DFT results

HSE06 hybrid DFT gives a (112̄0)-oriented surface of Cs₂PdTeO₆ in P3̄m1 (slab thickness = 12.8 Å) a theoretical band gap of 3.38 eV.
OFR2 predicts that Mo5Ge3 in C2/c has a DOS within ~0.4 eV of EF of 0.691 states/eV per atom.
TM gives Zn_Fe (site 2 of 3) in Fe₆Co₃PtNi₂ in P4/mmm (8.33% Zn doping) a DOS within ~0.4 eV of EF of 0.813 states/eV per atom, a spin polarization ratio near the Fermi energy of -60.68 %, a total spin magnetic moment of the cell of 43.59 μB and a maximum local spin moment of 2.828 μB.
DFT (PBEsol) predicts that a neutral Cu interstitial in LiRaFeF6 in P312 (27-atom cell, from the pure elements) has a ΔEf of 2.09 eV.